## Mg3RhAg [Cmcm]
r²SCAN results
unit-cell parameter a: 4.585 Å
b: 16.33 Å
lattice constant c: 4.590 Å

## Co3Pd [P4/mmm], Ir substituting for Pd, 1 in 8
PBEsol results
unit-cell parameter a: 2.573 Å
lattice constant c: 6.991 Å
doped-site bond distance d_avg, averaged over the 12 nearest neighbours: 2.590 Å
volume change per atom: -0.101 %

## CuAu-type NbIr, substitutional As impurity at the Ir site (As_Ir), substitution level 1/16
r²SCAN results
unit-cell parameter a: 2.848 Å
lattice constant c: 3.909 Å
doped-site bond distance d_avg, averaged over the 12 nearest neighbours: 2.864 Å
volume change per atom: 0.113 %

## In3Ga4P7 [No. 160], substitutional Ge impurity at the Ga site (Ge_Ga) (site 4 of 4), substitution level 1/12
r²SCAN results
unit-cell parameter a: 4.009 Å
lattice constant c: 68.54 Å
volume change per atom: 0.657 %

## Co2Al5 [No. 194], substitutional Fe impurity at the Co site (Fe_Co) (6-fold site), substitution level 1/8
r²SCAN results
unit-cell parameter a: 7.611 Å
lattice constant c: 7.547 Å
doped-site bond distance d_avg, averaged over the 6 nearest neighbours: 2.329 Å
volume change per atom: 0.304 %

## TaWGeSi3 [No. 99]
r²SCAN results
unit-cell parameter a: 3.267 Å
lattice constant c: 8.064 Å

## YPd6Zn5 [No. 65]
r²SCAN results
unit-cell parameter a: 4.096 Å
b: 12.43 Å
lattice constant c: 7.119 Å
density ρ: 9.660 g cm⁻³
mean nearest-neighbour distance: 2.647 Å
minimum nearest-neighbour distance: 2.611 Å

## hexagonal Pd2Ge [No. 189], substitutional Al impurity at the Pd site (Al_Pd) (4-fold site), x_Al = 16.7%
r²SCAN results
unit-cell parameter a: 7.245 Å
lattice constant c: 2.999 Å
doped-site bond distance d_avg, averaged over the 4 nearest neighbours: 2.587 Å
volume change per atom: 0.924 %

## BaFeNiP2 [Imm2]
PBEsol results
unit-cell parameter a: 3.767 Å
b: 3.767 Å
lattice constant c: 12.31 Å

## HfTaS2Se2 [No. 156], substitutional Cl impurity at the S site (Cl_S) (next to 3 Hf), substitution level 1/8
r2SCAN+D3(BJ) results
unit-cell parameter a: 3.547 Å
lattice constant c: 12.19 Å
doped-site bond distance d_avg, averaged over the 3 nearest neighbours: 2.625 Å
volume change per atom: -0.122 %

## Ag2Zn3Al2 [C2/m]
r²SCAN results
unit-cell parameter a: 8.639 Å
b: 3.808 Å
lattice constant c: 6.690 Å

## YbAgSe2 [No. 19], substitutional Hg impurity at the Ag site (Hg_Ag), substitution level 1/8
r²SCAN results
unit-cell parameter a: 4.245 Å
b: 6.726 Å
lattice constant c: 13.78 Å
doped-site bond distance d_avg, averaged over the 4 nearest neighbours: 2.712 Å
volume change per atom: 0.827 %

## Cd3STe2 [P3m1], Ag substituting for Cd (next to 1 S and 3 Te), 16.7% Ag
r²SCAN results
unit-cell parameter a: 4.400 Å
lattice constant c: 11.11 Å
doped-site bond distance d_avg, averaged over the 4 nearest neighbours: 2.698 Å
volume change per atom: -2.317 %

## PdSnF6 [No. 148], substitutional vanadium impurity at the Sn site, substitution level 1/4
r²SCAN results
unit-cell parameter a: 5.155 Å
lattice constant c: 14.40 Å
doped-site bond distance d_avg, averaged over the 6 nearest neighbours: 1.841 Å
volume change per atom: -5.644 %

## indium niobate [No. 30], substitutional Zn impurity at the In site (Zn_In), substitution level 1/4
r²SCAN results
unit-cell parameter a: 5.189 Å
b: 4.810 Å
lattice constant c: 5.724 Å
doped-site bond distance d_avg, averaged over the 6 nearest neighbours: 2.092 Å
volume change per atom: -2.092 %

## V3Al [P4/mmm], Fe substituting for V (9-fold site), 1 in 24
r²SCAN results
remark: doubtful
unit-cell parameter a: 3.065 Å
lattice constant c: 5.991 Å
doped-site bond distance d_avg, averaged over the 9 nearest neighbours: 2.619 Å
volume change per atom: 2.324 %